Computed values

Compound	System	Functional	Result
the second transition state in the aqueous cleavage of the In-N bond of In(OH)F(H2O)-NHIn(OH)2(H2O) (a cluster model of InN) by H2O2 (keeping its O-O bond)	3 further explicit waters, etchant at 1 mol/L, a path on which the metal first binds the new group; at this point: In-N breaks and H transfer	B3LYP-D4/C-PCM	distance between the central In and the leaving N 2.995 angstrom; imaginary frequency (absolute value) 146 1/cm
In(OH)2(H2O)–NH2 in aqueous solution	prior to attack on the bond marked by the dash	B3LYP-D4/C-PCM	distance between the central In and the leaving N 2.239 angstrom